Computed values

| formula | space group | theory | result |
|---|---|---|---|
| YOAt | P4/nmm | r2SCAN+rVV10 | field gradient Vzz (At) -3.86 ×10²¹ V/m²; field gradient's asymmetry (At) 0.00 |
| hexagonal CaRhO3 | No. 182 | r2SCAN | field gradient Vzz (O) -8.72 ×10²¹ V/m²; field gradient's asymmetry (O) 0.10; quadrupole coupling size (O) 5.40 MHz; highest NQR line (O) 1.62 MHz |